Simulation summary

Q: What does HSE06 + SOC give for In0.25Ga0.75N/In0.3125Al0.375Ga0.3125N on In0.25Ga0.75N(10−10)?
A: The electron barrier from the first layer into the second is 0.225 eV, the calculated first layer's gap is 2.27 eV and the calculated second layer's gap is 2.62 eV.

Task: estimate the r2SCAN+rVV10 with HSE06 band edges result for F-43m SiGe (110) with a R-3m NaYS₂ (10-14) overlayer.
Answer: valence offset (film less substrate) -2.55 eV and conduction offset (film less substrate) -0.373 eV

Task: estimate the r2SCAN+rVV10 with HSE06 band edges result for the P2₁/m Ta₂Se₃ (10-1)/R-3m NaTlO₂ (10-14) contact (remark: this method failed a lab check: a barrier's change between two metals on one substrate).
Answer: electron barrier -0.222 eV and hole barrier 2.05 eV

Task: estimate the r2SCAN+rVV10 result for P6₃/mmc Tb (0001) deposited on Imma Zn₂SnO₄ (101) [spinel (111)] (remark: this method failed a lab check: work of separation).
Answer: work of separation 2.95 J/m²

Task: estimate the r2SCAN+rVV10 result for Ga₃La₄Ge in No. 25.
Answer: work of adhesion to MgO(001) by r2SCAN+rVV10 0.56 J/m² and wetting ratio with MgO(001) by r2SCAN+rVV10 0.38

Task: estimate the r2SCAN+rVV10 result for R-3m Al4C3(0001) on Fd-3m Ge(111), fit 2.
Answer: work of separation 0.961 J/m², shortest distance across 2.18 Å and interface dipole -1.48 eV

Q: What does r2SCAN+rVV10 give for Fm-3m Au (111) deposited on Fd-3m LuIr₂ (111)?
A: The work of separation is 3.76 J/m², the shortest distance across is 2.74 Å and the contact potential is 1.09 eV.

Task: estimate the r2SCAN+rVV10 result for Im-3m Na (110) deposited on I4/mmm Li₂CN₂ (101).
Answer: shortest distance across 2.64 Å and interface dipole 1.14 eV

Task: estimate the r2SCAN+rVV10 result for P4₃2₁2 SiO₂ (001) deposited on P4₂/mnm SnO₂ (110).
Answer: work of separation 1.72 J/m², shortest distance across 1.63 Å and interface dipole 1.67 eV

Task: estimate the r2SCAN+rVV10 result for Pnma Sr₂Si (010) deposited on R-3c Al₂O₃ (0001), coincidence cell 2.
Answer: work of separation 2.18 J/m², shortest distance across 2.34 Å and interface dipole 1.53 eV

Q: What does r2SCAN+rVV10 give for Fm-3m Ir (111) deposited on Pnma TiSi (001)?
A: The work of separation is 4.66 J/m², the shortest distance across is 2.29 Å and the contact potential is 1.58 eV.

Q: What does r²SCAN give for Nb₃Tc on an a-HfO₂ substrate (remark: a learned potential made the glass; this method failed a lab check: effective work function on HfO₂)?
A: The effective work function is 3.79 eV.